Calculated properties

formula & case & method & force on TiO at 9.54 fs (positive back toward the surface) [eV/Å] & force on TiO at 20.12 fs (positive back toward the surface) [eV/Å] & force on TiO at 31.69 fs (positive back toward the surface) [eV/Å] & force on TiO at 44.69 fs (positive back toward the surface) [eV/Å] & force on TiO at 62.43 fs (positive back toward the surface) [eV/Å] & force on TiO at 82.05 fs (positive back toward the surface) [eV/Å] \\
\hline
TiN(100) with O on N sites, 8.4 per nm², starting from the bare surface & recoil ejection of TiO from the surface, E$_{kick}$ = 10.32 eV away from the surface along its normal, on TiO as a whole incl. bridging ligands, single run, 2 Ti-N, 2 Ti-O and 4 O-Ti anchoring bonds, Ti 0.36 Å below the topmost atom, 0.71 nm² cell, 0 K & r2SCAN molecular dynamics & 3.10 & 3.65 & 3.95 & 2.82 & 2.39 & 1.95 \\